Computed values

| compound | symmetry | case | functional | remark | result |
|---|---|---|---|---|---|
| 4H-SiC | P63mc | S on C's site next to interstitial C, on the hexagonal site of C, net spin 1 μB at charge +1 and 0 μB at charge 0, in a metastable form at charge 0 | r2SCAN + one-dimensional multiphonon theory with HSE06 coupling | other routes probably dominate; depends on where the coupling is taken; such values missed their lab check badly, and real capture can be far faster | electron capture cross-section σ_n at 300 K via direct multiphonon emission, defect charge q = +1 before capture 5.3e-18 cm² |
| GaN | - | (Fe_Ga–N_i) defect complex, spin-polarized, total moment 3 μB at charge state +1 and 4 μB at charge state 0, not the lowest-energy structure but a metastable one at charge state +1 | DD-r2SCAN + one-dimensional multiphonon theory with HSE06 coupling | may be a broken-symmetry spin state; other routes probably dominate; such values missed their lab check badly, and real capture can be far faster | electron capture cross-section σ_n at 300 K via direct multiphonon emission, defect charge q = +1 before capture 2.6e-23 cm² |
| AlN | - | Ir_Al, net spin moment: 1 μB for charge -3, 0 μB for charge -4 | HISS + one-dimensional multiphonon theory with HSE06 coupling | an unsure charge correction; the repulsion is overstated; such values missed their lab check badly, and real capture can be far faster | electron capture cross-section σ_n at 300 K via direct multiphonon emission, defect charge q = -3 before capture 1.1e-21 cm² |
| InGaZnO4 | P2/m | Sn on In's site next to W on In's site, with its cations ordered, on the In site with 6 O neighbours at a mean 2.19 Å and the In site with 6 O neighbours at a mean 2.19 Å, net spin 1 μB at charge +3 and 2 μB at charge +2, in a metastable form at charge +3 | r2SCAN + one-dimensional multiphonon theory with HSE06 coupling | the pair isn't bound at some charges; the repulsion is overstated; such values missed their lab check badly, and real capture can be far faster | hole capture cross section by direct multiphonon emission at 300 K for the defect in charge state +2 7.8e-24 cm² |
| anatase TiO2 | I41/amd, #141 | Ge_Ti, net spin moment: 1 μB for charge +1, 0 μB for charge 0 | DD-r2SCAN + one-dimensional multiphonon theory with HSE06 coupling | other routes probably dominate; such values missed their lab check badly, and real capture can be far faster | electron capture cross-section σ_n at 300 K via direct multiphonon emission, defect charge q = +1 before capture 2.4e-21 cm² |
| ZnSe | - | Ge_Zn, net spin moment: 0 μB for charge +2, 1 μB for charge +1 | HSE06 + one-dimensional multiphonon theory | from an extrapolated curve; other routes probably dominate; such values missed their lab check badly, and real capture can be far faster | electron capture cross-section σ_n at 300 K via direct multiphonon emission, defect charge q = +2 before capture 4.1e-16 cm²; electron capture cross-section σ_n at 150 K via direct multiphonon emission, defect charge q = +2 before capture 1.9e-17 cm²; electron capture cross-section σ_n at 450 K via direct multiphonon emission, defect charge q = +2 before capture 2.4e-15 cm²; electron capture coefficient C_n at 300 K by direct multiphonon capture, initial charge state +2 1.3e-08 cm³/s; E_a of the electron capture cross section around 300 K, defect initially in charge state +2 0.12 eV |
| rutile SnO2 | - | Os_Sn, net spin moment: 3 μB for charge +1, 2 μB for charge 0 | r2SCAN + one-dimensional multiphonon theory with HSE06 coupling | such values missed their lab check badly, and real capture can be far faster | electron capture cross-section σ_n at 300 K via direct multiphonon emission, defect charge q = +1 before capture 2.6e-15 cm² |
| monoclinic HfO2 | - | (W_Hf–v_O) defect complex, O sublattice position coordinated by 4 Hf atoms, mean separation 2.20 Å, total spin magnetization 1 μB (charge state +1), 2 μB (charge state 0) | r2SCAN + one-dimensional multiphonon theory with HSE06 coupling | other routes probably dominate; such values missed their lab check badly, and real capture can be far faster | electron capture cross-section σ_n at 300 K via direct multiphonon emission, defect charge q = +1 before capture 1.3e-16 cm² |
| beta-Si3N4 | P63/m, #176 | (Mg_Si–Si_N) defect complex, 3-coordinate N site, mean N–Si bond length 1.74 Å, spin-only moments 0 μB (charge -1) and 1 μB (charge -2), charge -1 in a higher-lying local minimum | HISS + one-dimensional multiphonon theory with HSE06 coupling | from an extrapolated curve; depends on where the coupling is taken; such values missed their lab check badly, and real capture can be far faster | electron capture cross-section σ_n at 300 K via direct multiphonon emission, defect charge q = -1 before capture 7.9e-19 cm² |
| rutile GeO2 | P42/mnm, #136 | Ir_Ge, net spin moment: 2 μB for charge +1, 1 μB for charge 0 | DD-r2SCAN + one-dimensional multiphonon theory with HSE06 coupling | other routes probably dominate; depends on where the coupling is taken; such values missed their lab check badly, and real capture can be far faster | hole capture cross section by direct multiphonon emission at 300 K for the defect in charge state 0 1.6e-22 cm² |
| tetragonal SrTiO3 | I4/mcm | Zn on Ti's site, net spin 1 μB at charge -1 and 0 μB at charge -2 | HSE06 + one-dimensional multiphonon theory | one charge is never the lowest (negative U); depends on the cell's size; may include a distortion of the host itself; such values missed their lab check badly, and real capture can be far faster | electron capture cross-section σ_n at 300 K via direct multiphonon emission, defect charge q = -1 before capture 2e-21 cm²; electron capture cross-section σ_n at 150 K via direct multiphonon emission, defect charge q = -1 before capture 1.6e-22 cm²; electron capture cross-section σ_n at 450 K via direct multiphonon emission, defect charge q = -1 before capture 1.4e-20 cm²; electron capture coefficient C_n at 300 K by direct multiphonon capture, initial charge state -1 2.3e-14 cm³/s; E_a of the electron capture cross section around 300 K, defect initially in charge state -1 0.12 eV |
| ZnO | - | (Si_Zn–H_i) defect complex, net spin moment: 1 μB for charge +2, 0 μB for charge +1 | r2SCAN + one-dimensional multiphonon theory with HSE06 coupling | one charge is never the lowest (negative U); the pair isn't bound at some charges; near or past the s-wave limit, so it only shows fast capture; such values missed their lab check badly, and real capture can be far faster | electron capture cross-section σ_n at 300 K via direct multiphonon emission, defect charge q = +2 before capture 1e-11 cm² |
| Si | - | (Sn_Si–F_i) defect complex, spin-polarized, total moment 1 μB at charge state 0 and 0 μB at charge state -1, not the lowest-energy structure but a metastable one at charge state 0 | HISS + one-dimensional multiphonon theory with HSE06 coupling | one charge is never the lowest (negative U); other routes probably dominate; such values missed their lab check badly, and real capture can be far faster | electron capture cross-section σ_n at 300 K via direct multiphonon emission, defect charge q = 0 before capture 6.9e-23 cm² |
| HfZrO4 | Pc, #7 | (Y_Zr–v_O) defect complex, O position, neighbour shell 1 Hf + 2 Zr averaging 2.11 Å, spin moment 1 μB at q = +2, 0 μB at q = +1 | r2SCAN + one-dimensional multiphonon theory with HSE06 coupling | one charge would lose its carrier to a band; the host also self-traps holes; from an extrapolated curve; such values missed their lab check badly, and real capture can be far faster | hole capture cross section by direct multiphonon emission at 300 K for the defect in charge state +1 2.7e-21 cm² |
| cubic Y2O3 | - | F_O, net spin moment: 0 μB for charge +1, 1 μB for charge 0 | HISS + one-dimensional multiphonon theory with HSE06 coupling | the carrier changes its orbital on the way; from an extrapolated curve; such values missed their lab check badly, and real capture can be far faster | electron capture cross-section σ_n at 300 K via direct multiphonon emission, defect charge q = +1 before capture 2.7e-14 cm² |
| bixbyite In2O3 | Ia-3, #206 | Ag_In, In sublattice position coordinated by 6 O atoms, mean separation 2.19 Å, total spin magnetization 0 μB (charge state 0), 1 μB (charge state -1) | r2SCAN + one-dimensional multiphonon theory with HSE06 coupling | the host also self-traps holes; other routes probably dominate; such values missed their lab check badly, and real capture can be far faster | hole capture cross section by direct multiphonon emission at 300 K for the defect in charge state -1 6e-16 cm² |
| sapphire (Al2O3) | - | (C_Al–v_O) defect complex, spin-polarized, total moment 0 μB at charge state +1 and 1 μB at charge state 0, not the lowest-energy structure but a metastable one at charge state +1 | HISS + one-dimensional multiphonon theory with HSE06 coupling | it has rearranged away from the named sites; one charge is never the lowest (negative U); other routes probably dominate; depends on where the coupling is taken; such values missed their lab check badly, and real capture can be far faster | electron capture cross-section σ_n at 300 K via direct multiphonon emission, defect charge q = +1 before capture 5.3e-23 cm² |
| hexagonal BN | - | B_N, net spin moment: 1 μB for charge +1, 0 μB for charge 0 | HSE06 + one-dimensional multiphonon theory | one vibration describes it poorly; depends on where the coupling is taken; such values missed their lab check badly, and real capture can be far faster | hole capture cross section by direct multiphonon emission at 300 K for the defect in charge state 0 8.1e-15 cm²; hole capture cross section by direct multiphonon emission at 150 K for the defect in charge state 0 1.3e-14 cm²; hole capture cross section by direct multiphonon emission at 450 K for the defect in charge state 0 5.9e-15 cm²; direct multiphonon rate coefficient for hole capture at T = 300 K into the defect with initial charge q = 0 6.1e-08 cm³/s; local Arrhenius activation energy of the cross-section for capturing a hole at charge 0, near 300 K -0.02 eV |
| zinc-blende InP | F-43m | Pd on In's site, net spin 2 μB at charge -1 and 1 μB at charge -2 | HSE06 + one-dimensional multiphonon theory | the spin is unsure; other routes probably dominate; such values missed their lab check badly, and real capture can be far faster | electron capture cross-section σ_n at 300 K via direct multiphonon emission, defect charge q = -1 before capture 3.1e-20 cm²; electron capture cross-section σ_n at 150 K via direct multiphonon emission, defect charge q = -1 before capture 2.8e-20 cm²; electron capture cross-section σ_n at 450 K via direct multiphonon emission, defect charge q = -1 before capture 3e-20 cm²; electron capture coefficient C_n at 300 K by direct multiphonon capture, initial charge state -1 1.3e-12 cm³/s; E_a of the electron capture cross section around 300 K, defect initially in charge state -1 0.00 eV |
| cuprite (Cu2O) | - | N_O, net spin moment: 1 μB for charge 0, 0 μB for charge -1 | HSE06 + one-dimensional multiphonon theory | from an extrapolated curve; other routes probably dominate; such values missed their lab check badly, and real capture can be far faster | hole capture cross section by direct multiphonon emission at 300 K for the defect in charge state -1 5.2e-20 cm²; hole capture cross section by direct multiphonon emission at 150 K for the defect in charge state -1 2e-20 cm²; hole capture cross section by direct multiphonon emission at 450 K for the defect in charge state -1 1.8e-19 cm²; direct multiphonon rate coefficient for hole capture at T = 300 K into the defect with initial charge q = -1 4.4e-13 cm³/s; local Arrhenius activation energy of the cross-section for capturing a hole at charge -1, near 300 K 0.06 eV |
| Ge | - | (C_Ge–N_Ge) defect complex, net spin moment: 1 μB for charge 0, 0 μB for charge -1 | HISS + one-dimensional multiphonon theory with HSE06 coupling | from an extrapolated curve; other routes probably dominate; such values missed their lab check badly, and real capture can be far faster | hole capture cross section by direct multiphonon emission at 300 K for the defect in charge state -1 1e-17 cm² |
| α-quartz SiO2 | - | (P_Si–v_Si) defect complex, net spin moment: 0 μB for charge -1, 1 μB for charge -2 | r2SCAN + one-dimensional multiphonon theory with HSE06 coupling | a lower electronic state was found; one charge is never the lowest (negative U); one vibration describes it poorly; the repulsion is overstated; such values missed their lab check badly, and real capture can be far faster | electron capture cross-section σ_n at 300 K via direct multiphonon emission, defect charge q = -1 before capture 8.1e-21 cm² |
| zircon (ZrSiO4) | - | F_O, net spin moment: 0 μB for charge +1, 1 μB for charge 0 | HSE06 + one-dimensional multiphonon theory | one charge is never the lowest (negative U); from an extrapolated curve; near or past the s-wave limit, so it only shows fast capture; such values missed their lab check badly, and real capture can be far faster | electron capture cross-section σ_n at 300 K via direct multiphonon emission, defect charge q = +1 before capture 2.7e-13 cm²; electron capture cross-section σ_n at 150 K via direct multiphonon emission, defect charge q = +1 before capture 5.8e-13 cm²; electron capture cross-section σ_n at 450 K via direct multiphonon emission, defect charge q = +1 before capture 1.6e-13 cm²; electron capture coefficient C_n at 300 K by direct multiphonon capture, initial charge state +1 1.5e-06 cm³/s; E_a of the electron capture cross section around 300 K, defect initially in charge state +1 -0.03 eV |
| GaAs | - | Ir_Ga, net spin moment: 0 μB for charge +2, 1 μB for charge +1 | r2SCAN + one-dimensional multiphonon theory with HSE06 coupling | such values missed their lab check badly, and real capture can be far faster | hole capture cross section by direct multiphonon emission at 300 K for the defect in charge state +1 5.2e-16 cm² |